According to HSE06 hybrid DFT, P on O's site in β-Ga2O3 in C2/m (on the O site with 4 Ga neighbours at a mean 2.01 Å, and after taking an electron on the O site with 3 Ga neighbours at a mean 1.87 Å, net spin 0 μB at charge +7 and 1 μB at charge +6) (remark: it has rearranged away from the named sites; the same atoms are lower as another defect; one charge is never the lowest (negative U); an unsure charge correction; one vibration describes it poorly; the host also self-traps holes; such barriers missed their lab check, and real ones can be far lower) has a classical hole capture barrier at charge +6 from the configuration coordinate diagram of 0.41 eV.
According to HSE06 hybrid DFT, the Mg_Hf–V_O pair in Hf1 O4 Zr1 in Pc (O site, CN = 2 Hf + 1 Zr, ⟨d⟩ = 2.11 Å, M = 1 μB (q = +1) and 0 μB (q = 0)) (remark: one charge is never the lowest (negative U)) has a configuration-coordinate difference ΔQ between the q = +1 and q = 0 equilibrium geometries of 2.75 amu^½ Å and a largest single-atom relaxation between charge states +1 and 0 of 0.18 angstrom.